Simulation summary

compound, case, functional, remark, Q_Bader of N (ground state) [e], Bader charge of N with the core hole (hole charge included) [e]
AlN(10-10) with one NH2 on each surface Al atom and one H on each surface N atom, "surface N atom (bonded to 2 H and Al, and to Sn of the adsorbate; donating an H bond to N; level with the adsorbate-free surface's top heavy atom) beside the adsorbed product of the step N-H* + Sn(NMe2)4 → N-Sn(NMe2)3* + HNMe2, adsorbed at an areal density of 1.08/nm²", r2SCAN on r2SCAN+rVV10 geometries, the product may have lower forms, -1.58, -1.42